First-principles data

When ordered Cs2SeTe0.5S1.5 (P1) (P1 order with 25% unlike pairs) is calculated with HSE06, the length of lattice vector a is 7.056 Å, the cell parameter along the b axis is 6.998 Å, the c is 8.511 Å, the mass density is 3.838 g/cm^3 and the average nearest-neighbor distance is 2.804 Å.

When ordered Ba0.5Ca0.5TiO3 (Pmm2) (-2.4% biaxial strain in the (100) plane) is calculated with HSE06, the computed minimum direct band gap is 3.566 eV.

We ran optB88-vdW on C6H6O4 (P21) and found that its conduction-band effective mass is 2.51 m₀.

We ran PBEsol on La2O7Zr2 pyrochlore (+2.4% biaxial strain in the (111) plane, other dimensions held) and found that its energy relative to the unstrained structure is 18.92 meV per atom and its average in-plane normal stress (+ tensile, − compressive) is 8.471 GPa.